Computed values

Crystal; Symmetry; Case; Method; Remark; Result; experiment
Rb2LaYO4; P2/m; -; vdW-DF-cx; -; hole mass (harmonic mean over directions) 1.091 m_e; -
Tl2SeCl4Br2; I4/mmm; +1.5% biaxial strain in the (001) plane; DFT (PBEsol); -; "hole mass (harmonic mean over directions) 1.477 m_e; energy relative to the unstrained cell 0.892 meV/atom; mean in-plane stress, positive in tension 0.392 GPa"; -
PAt3; R-3; +1.5% biaxial strain parallel to (0001), zero out-of-plane strain; TASK; -; hole mass (harmonic mean over directions) 1.049 m_e; -
C2H9N4O4P; Cc; -; rVV10; doubtful; hole mass (harmonic mean over directions) 5.184 m_e; -
In5Ga3S8; P3m1; -; DFT (LDA); -; hole mass (harmonic mean over directions) 0.616 m_e; -
ordered In0.25Sc0.25Al0.5N; I-4m2; in the YScAl2N4 lattice; optB86b-vdW; -; hole mass (harmonic mean over directions) 0.386 m_e; -
Pb3CdSSe3; Imm2; +2% [100] uniaxial strain; DFT (r2SCAN); -; hole mass (harmonic mean over directions) 0.247 m_e; -
La3Ag3Sb4; I-43d; -; LMBJ; -; hole mass (harmonic mean over directions) 0.588 m_e; -
CsCaClBr2; Cmcm; -; DFT (r2SCAN); -; "hole mass (harmonic mean over directions) 1.223 m_e; shear modulus (Hill average) 10.35 GPa; Young's modulus (Hill average) 26.72 GPa; Poisson's ratio (Hill average) 0.291; longitudinal speed of sound in a polycrystal 3.163 km/s"; -
Ba2GaO3Br; P4/nmm; under an applied pressure of 6 GPa; DFT (PBEsol); -; hole mass (harmonic mean over directions) 2.181 m_e; -
In2Al4As5P; P3m1; -; WC; -; hole mass (harmonic mean over directions) 0.199 m_e; -
Xe; Fm-3m; -; TASK; doubtful; hole mass (harmonic mean over directions) 2.542 m_e; -
LaCuF4; P4/mmm; -; DFT (PBEsol); doubtful; hole mass (harmonic mean over directions) 8.849 m_e; -
H4SnNCl3; R3; in the H4SnNBr3 lattice; LAK; -; hole mass (harmonic mean over directions) 0.726 m_e; -
C26H10F4S4; P21/c; -; rev-vdW-DF2; doubtful; hole mass (harmonic mean over directions) 4.991 m_e; -
zinc-blende CdSe; -; -; OFR2; -; hole mass (harmonic mean over directions) 0.189 m_e; CdSe (P63mc): hole mass = 0.6 m_e (density-of-states)